When the reaction Al(CH3)3* + CuCl* → Al(CH3)3Cl* + Cu* on Cu(111) is calculated with r²SCAN+rVV10//rev-vdW-DF2 (remark: this method puts whole depositions too far uphill), the Δ_rE for separately adsorbed species is 0.37 eV.
We ran optB88-vdW//rev-vdW-DF2 on the surface reaction CH3OH(ads) → CH3O(ads) + H(ads) on C49-TiSi2(021) with Si termination (lattice parameters a < c < b) (remark: not checked against measurements) and found that its Δ_rE for separately adsorbed species is -1.50 eV.
When the reaction PH2* + H* → PH* + H2(g) (elimination from an adsorbed fragment; the group's H leaves with the other site's H) at the two atoms of one dimer (Ge-PH2 and Ge-H) on otherwise H-passivated Si(001)-2×1 surface (2.36 nm² cell) is calculated with HSE06-D3(BJ)//r²SCAN+rVV10 (remark: not checked against measurements; its electronic state is in doubt; the path's product lies well above the lowest), the reaction energy to the separated products is 2.18 eV and the desorption energy E_des (gaseous product) is 0.05 eV.
We ran ωB97M-V//r²SCAN+rVV10 on the reaction [C2H5O]* + Mo(NtBu)2(NMe2)2 → NMe2* + [C2H5O]Mo(NtBu)2(NMe2) (Mo(NtBu)2(NMe2)2 = bis(tert-butylimido)bis(dimethylamido)molybdenum) at a full inhibitor layer of ethanol (bound by EtOH + OH* → C2H5O* + H2O; 5.4 per nm²) on a-Al2O3 (7.2 OH/nm²) (1.11 nm² cell) (remark: not checked against measurements; in the adsorbed product the ligand only bridges to the surface; one patch of a glass that a learned potential made; the slab has a lower form) and found that its E(adsorbed products) − E(separated reactants) is 0.38 eV.
When the reaction BH3(g) → BH2* + H* (dissociative adsorption) at neighbouring atoms of two dimers in one row (bare Si and bare Si) on otherwise H-passivated Si(001)-2×1 surface (2.36 nm² cell) is calculated with rev-vdW-DF2//r²SCAN+rVV10 (remark: not checked against measurements), the reaction energy from separated reactants to product is -2.37 eV.
We ran optB88-vdW//rev-vdW-DF2 on the reaction Rh(acac)(cod)* → Rh(cod)* + acac* on Rh(111) (acac: acetylacetonate, cod: 1,5-cyclooctadiene) (remark: this method puts whole depositions too far uphill) and found that its Δ_rE for separately adsorbed species is 0.04 eV.
When the reaction O-H* + HfCp(NMe2)3 → O-Hf(C5H5)(NMe2)2* + HNMe2 (HfCp(NMe2)3 = (cyclopentadienyl)tris(dimethylamido)hafnium) at a full inhibitor layer of ethanethiol (bound by EtSH + OH* → C2H5S* + H2O; 3.3 per nm²), less one molecule per cell, on a-HfO2 (6.7 OH/nm²) (1.19 nm² cell) is calculated with optB88-vdW//r²SCAN+rVV10 (remark: not checked against measurements; one patch of a glass that a learned potential made), the overall energy change of reaction from isolated reactants to isolated products is -1.33 eV.
We ran optB88-vdW//r²SCAN+rVV10 on the reaction [C4H9O3P]H* + MoO2Cl2 → [C4H9O3P]MoO2Cl* + HCl at a full inhibitor layer of butylphosphonic acid (bound by BuPO3H2 → PC4H10O3* + ½ H2; 5.9 per nm²), less one molecule per cell, on bare Mo(110) (1.54 nm² cell) (remark: not checked against measurements; the reference layer relaxed to a lower form) and found that its overall energy change of reaction from isolated reactants to isolated products is 0.57 eV.
When the reaction Si-O + HF → Si-F + H-O of one molecule with one Si-O bond in Si30B8O72 model of borosilicate glass with four B for every 15 Si (at one 1.63 Å bond picked as typical, with the attacked Si bonded to 4 O, and the leaving O to 2 Si at an angle of 124° to the bond) is calculated with r²SCAN on r²SCAN+rVV10 geometries (remark: the same calculation in r2SCAN+rVV10 missed its lab check on reaction energies; the glass is a bond-switching model), the overall reaction energy from the free gas molecule and guest-free glass to the product (negative if downhill) is -0.02 eV.
When the reaction H* + H* → H2(g) (recombinative desorption) at the two atoms of one dimer (Ge-H and Ge-H) on otherwise clean germanium(001)-2×1, strained by −1.5% in-plane (2.48 nm² cell) is calculated with RPBE//r²SCAN+rVV10 (remark: not checked against measurements; other bonds change too; the surface rearranged as it relaxed), the reaction energy to the separated products is 0.66 eV, the reaction energy ΔE before by-product desorption, products adsorbed is 0.70 eV and the desorption energy E_des (gaseous product) is -0.03 eV.
When Zn(C2H5)2F* + RuF4* → Ru(C2H5)F4* + Zn(C2H5)F* on Ru(0001) is calculated with r²SCAN+rVV10//rev-vdW-DF2 (remark: this method puts whole depositions too far uphill), the Δ_rE for separately adsorbed species is -0.15 eV.
When CHCO(ads) → CH(ads) + CO(ads) on Co(0001) is calculated with optB88-vdW//rev-vdW-DF2 (remark: not checked against measurements), the Δ_rE for separately adsorbed species is -0.53 eV.
We ran RPBE//rev-vdW-DF2 on the reaction Al(N(CH3)2)2(acac)* → Al(N(CH3)2)(acac)* + N(CH3)2* on Al/Rh-terminated RhAl(110) (acac: acetylacetonate) (remark: this method puts whole depositions too far uphill) and found that its Δ_rE for separately adsorbed species is -1.15 eV.
We ran RPBE//rev-vdW-DF2 on the loss of SiH from cyclo[C(CH2CH3)(SiH)CHCHCHCH](a) to give EtCp(a) + SiH(a) on CoSi2 (Si-terminated (111) surface) (remark: not checked against measurements) and found that its Δ_rE for separately adsorbed species is -0.14 eV.
When the reaction MoOCl4 → MoCl4* + O* on non-crystalline RuO2 skin on Ru(0001) carrying 3.8 OH groups per nm² (native oxide of ruthenium, modelled) (1.57 nm² cell) is calculated with optB88-vdW//r²SCAN+rVV10 (remark: not checked against measurements; its electronic state is in doubt; one patch of a glass that a learned potential made; the product is barely a minimum; the reference surface relaxed to a lower form; the surface rearranged as it relaxed), the E(adsorbed products) − E(separated reactants) is -1.25 eV.
We ran rev-vdW-DF2//r²SCAN+rVV10 on the reaction Ta(NtBu)(NMe2)3 → C10H26N4Ta* + H* (by C-H scission; Ta(NtBu)(NMe2)3 = (tert-butylimido)tris(dimethylamido)tantalum) at a full inhibitor layer of butanethiol (bound by BuSH → C4H9* + S* + ½ H2; 2.7 per nm²), less one molecule per cell, on bare W(110) (1.48 nm² cell) (remark: not checked against measurements; the inhibitors move aside, over an unknown barrier) and found that its E(adsorbed products) − E(separated reactants) is -1.44 eV.
We ran HSE06-D3(BJ)//r²SCAN+rVV10 on the reaction N-H* + SiH3Cl → N-SiH2Cl* + H2 on amorphous Si3N4 with 4.3 NH2 and 4.3 NH per 100 Å² of surface (1.16 nm² cell) (remark: not checked against measurements; its edge-sharing tetrahedra may be unusually reactive; one patch of a glass that a learned potential made; other bonds change too; the slab has a lower form) and found that its E(adsorbed products) − E(separated reactants) is -1.26 eV, its overall energy change of reaction from isolated reactants to isolated products is -1.14 eV and its desorption energy E_des of the gas-phase product is 0.12 eV.
When the reaction AlH(CH3)Cl* → AlH(CH3)* + Cl* on Al/Sc-terminated Al3Sc(111) is calculated with RPBE//rev-vdW-DF2 (remark: this method puts whole depositions too far uphill), the Δ_rE for separately adsorbed species is -0.25 eV.
We ran RPBE//rev-vdW-DF2 on *CH2OH → *HCHO + *H on theta-CuAl2(001) (Al-terminated) (remark: not checked against measurements) and found that its Δ_rE for separately adsorbed species is -0.92 eV.
When the reaction AlH2(Me-amd)* → AlH(Me-amd)* + H* on Ir(111) (Me-amd: N,N'-dimethylacetamidinate) is calculated with optB88-vdW//rev-vdW-DF2 (remark: this method puts whole depositions too far uphill; a bond is so stretched that an adsorbate may be little more than its pieces), the Δ_rE for separately adsorbed species is -0.03 eV.
When the reaction CH3CHO* → CH3CO* + H* on Si-terminated IrSi(011) (axes b < a < c) is calculated with optB88-vdW//rev-vdW-DF2 (remark: not checked against measurements), the Δ_rE for separately adsorbed species is -0.02 eV.
When the reaction [C2H3O2]* + MoO2Cl2 → Cl* + [C2H3O2]MoO2Cl* at a full inhibitor layer of acetic acid (bound by AcOH + OH* → C2H3O2* + H2O; 5.7 per nm²) on wurtzite-type CoO(0001) surface with a bridging OH coverage of 5.7 nm⁻² (model of the native oxide of Co) (1.40 nm² cell) is calculated with optB88-vdW//r²SCAN+rVV10 (remark: not checked against measurements; in the adsorbed product the ligand only bridges to the surface; this method nearly closes the oxide's gap), the E(adsorbed products) − E(separated reactants) is -0.84 eV.
When the reaction acac* + NH3* → Hacac* + NH2* on Pt(111) (Hacac: acetylacetone (enol), acac: acetylacetonate) is calculated with rev-vdW-DF2 (remark: not checked against measurements), the Δ_rE for separately adsorbed species is 0.27 eV.
When SiH2Cl* → SiHCl* + H* on the Si-terminated TaSi2(10-12) surface is calculated with rev-vdW-DF2 (remark: not checked against measurements), the Δ_rE for separately adsorbed species is -0.26 eV.
We ran r²SCAN+rVV10//rev-vdW-DF2 on dissociation of adsorbed SiOH into adsorbed OH and an adsorbed Si atom on Si-terminated Mo3Si(110) (remark: not checked against measurements) and found that its Δ_rE for separately adsorbed species is 0.07 eV.
We ran optB88-vdW//rev-vdW-DF2 on the MoF6(a) + H(a) → MoF5(a) + HF(a) step on a β-Mo2N(001) slab with both Mo and N in the terminating layer (remark: this method puts whole depositions too far uphill) and found that its Δ_rE for separately adsorbed species is -0.75 eV.
We ran r²SCAN+rVV10 on the reaction Cl* + H* → HCl(g) (recombinative desorption) at neighbouring atoms of two dimers in one row (Si-Cl and Si-H) on otherwise H-covered Si(001)-2×1, with one Sn atom just under the site (2.36 nm² cell) (remark: not checked against measurements) and found that its reaction energy to the separated products is 3.14 eV, its reaction energy ΔE before by-product desorption, products adsorbed is 2.89 eV and its desorption energy E_des (gaseous product) is 0.26 eV.
When the reaction Ru(tmm)(CO)3 → Ru(tmm)(CO)2* + CO (Ru(tmm)(CO)3 = tricarbonyl(trimethylenemethane)ruthenium) at a full inhibitor layer of bis(dimethylamino)dimethylsilane (bound by SiMe2(NMe2)2 + H* → SiC4H12N* + C2H7N; 2.3 per nm²), less one molecule per cell, on hydroxylated m-ZrO2(-111), bridging OH coverage 4.5 nm⁻² (1.33 nm² cell) is calculated with optB88-vdW//r²SCAN+rVV10 (remark: not checked against measurements), the E(adsorbed products) − E(separated reactants) is -0.11 eV and the overall energy change of reaction from isolated reactants to isolated products is 0.08 eV.
We ran HSE06-D3(BJ)//r²SCAN+rVV10 on the reaction O-H* + Ru(EtCp)2 → O-Ru(EtCp)* + EtCpH (Ru(EtCp)2 = bis(ethylcyclopentadienyl)ruthenium) at a full inhibitor layer of butyltrihydroxysilane (bound by Si(nBu)(OH)3 + H* → SiC4H11O2* + H2O; 2.8 per nm²) on a-SiO2 (4.1 OH/nm²) (1.45 nm² cell) (remark: not checked against measurements; one patch of a glass that a learned potential made; the slab has a lower form) and found that its E(adsorbed products) − E(separated reactants) is 1.86 eV and its overall energy change of reaction from isolated reactants to isolated products is 1.71 eV.
We ran optB88-vdW//rev-vdW-DF2 on the elementary step CH2OH* → CHOH* + H* at the N/Ti-terminated (100) surface of TiN (remark: not checked against measurements) and found that its Δ_rE for separately adsorbed species is 1.18 eV.
We ran r²SCAN on r²SCAN+rVV10 geometries on the reaction La-O + HF → La-F + H-O of one molecule with one La-O bond in a-LaAlO3 (at one 2.5 Å bond picked as typical, with the attacked La bonded to 8 O, and the leaving O to 1 Al and 3 La at angles of 92°, 98° and 104° to the bond) (remark: the same calculation in r2SCAN+rVV10 missed its lab check on reaction energies; a learned potential made the glass; other bonds change too; the search is unsure in glasses with a metal; the molecule falls apart with no barrier) and found that its overall reaction energy from the free gas molecule and guest-free glass to the product (negative if downhill) is -0.95 eV.
When SiF3I* dissociation to SiF3* + I* on Si-terminated RhSi(011), a MnP-type structure indexed with b < a < c is calculated with rev-vdW-DF2 (remark: not checked against measurements), the Δ_rE for separately adsorbed species is -1.37 eV.